Simulation summary

When the band of the Si-O stretch of OH bonded to Si (mixed with the bend of OH bonded to Si; motion of the slab's own bonds; 5 modes per cell) at the reacting site before the step O-H* + Hf(NEtMe)4 → O-Hf(NEtMe)3* + HNEtMe on Q³ α-cristobalite SiO2(101) surface (4.9 SiOH nm⁻²) (cell area 1.6 nm²) is calculated with PBEsol, the ⟨d⟩ of the stretching bonds is 1.641 Å.